Crystal; Symmetry; Case; Functional; Lowest optical phonon at the zone centre (negative if imaginary) [cm⁻¹]; Mean lattice thermal conductivity at 300 K [W/(m K)]; Lattice thermal conductivity across the c axis at 300 K [W/(m K)]; Lattice thermal conductivity along the c axis at 300 K [W/(m K)]; Mean lattice thermal conductivity at 300 K with a single isotope of each element [W/(m K)]
InAl₄N₅; R-3m; biaxial ε_∥ = -1.6%, (0001) plane; DFT-PBEsol; 119.9; 23.14; 27.79; 13.86; 23.17